Calculated properties

TASK gives Si substituting for As near the interface of Al2O3 with As-terminated In0.5Ga0.5As(001) (3.8 Å beneath the top (001) surface of In0.5Ga0.5As, As-terminated, in contact with Al2O3, interface 1) (remark: one site in one model; shallow levels aren't counted) a thermodynamically stable charge state for all Fermi levels in the In0.5Ga0.5As gap of -1 e.